First-principles data

clean (110) facet of rutile-structured TiO$_{2}$, ligand transfer O* + PCl3 → O-PCl2* + Cl*, which hands Cl to a top Ti atom (originally bonded to 5 O), periodic surface cell, 1.15 nm² in area by r2SCAN+rVV10 (remark: its electronic state is in doubt; other bonds change too; sensitive to the slab's thickness; the saddle covers only a later part of the step) → Bader charge of the reacting Ti atom at the transition state 2.32 e, Bader charge of the reacting O atom at the transition state -1.41 e, Bader charge of the reacting P atom at the transition state 3.22 e, Bader charge of the reacting Cl atom at the transition state -0.55 e
bare TiO$_{2}$-terminated tetragonal SrTiO$_{3}$(001), etch step SF6(g) → 2 F (each on 1 Ti) + SF4 (on 1 Ti), where the SF4 is held only through its F, with no bond from its S to the surface (SF6 breaking its S-F bond), periodic surface cell, 1.21 nm² in area by r2SCAN+rVV10 → Bader charge of the reacting Ti atom at the transition state 2.34 e, Bader charge of the reacting O atom at the transition state -1.21 e, Bader charge of the reacting S atom at the transition state 3.33 e, Bader charge of the reacting F atom at the transition state -0.60 e